Computed values

formula & case & functional & remark & electronic reaction energy [eV] & reaction free energy with each gas at 1 bar (200 °C) [eV] & reaction free energy with each gas at 1 bar (300 °C) [eV] & reaction free energy with each gas at 1 bar (400 °C) [eV] \\
\hline
the reaction Ru(PhEt)(chd)(g) + 1/9 (CH3)3CNH2(g) → Ru(s) + 43/9 CH3CCH(g) + 1/9 HCN(g) & PhEt: ethylbenzene, chd: 1,3-cyclohexadiene & optB88-vdW//rev-vdW-DF2 & this method missed its lab check, putting depositions too far uphill & 8.04 & 4.01 & 3.27 & 2.52 \\
the reaction MoH2Cp2(g) + 10 O2(g) → Mo(s) + 10 CO2(g) + 6 H2(g) & - & RPBE//rev-vdW-DF2 & this method missed its lab check, putting depositions too far uphill & -40.15 & -43.39 & -43.94 & -44.52 \\